Simulation summary

[PBEsol] Ca6CuPd2Au3 [Cmmm]: density of states within about 0.4 eV of the Fermi energy = 0.501 states/eV per atom, highest Γ-point phonon frequency of the simulation cell = 224.2 cm-1, energy relative to the composition-weighted average of Ca2PdAu and Ca2CuAu in their P4/mmm forms = -4.781 meV per atom
[r2SCAN] AuBiOS [Cmme], neutral Bi-on-S antisite, 32-atom cell: density of states within about 0.4 eV of the Fermi energy = 0.158 states/eV per atom
[r2SCAN+SOC] tetragonal NiPtTiZn [I-4m2], Nb replacing Ti (NbTi), substituted fraction x = 1/8: density of states within about 0.4 eV of the Fermi energy = 0.653 states/eV per atom
[PBEsol] monoclinic As3Ga3InN [Pm], neutral missing In atom (VIn), simulation box of 32 atoms: density of states within about 0.4 eV of the Fermi energy = 0.242 states/eV per atom